Calculated properties

r2SCAN+D3(BJ) run on VOF3 [P21/c], sheet, 2 layers finished: mean distance to the nearest neighbour = 1.702 Å, height between the outermost atoms = 10.06 Å, mean spacing of the layers = 5.593 Å
AM05 run on ordered Mg0.2Hg0.8Te (010) [R3m, No. 160], 6.9 Å slab (remark: doubtful: the cell's symmetry or starting geometry may have kept it from a lower structure) finished: ionization energy = 5.02 eV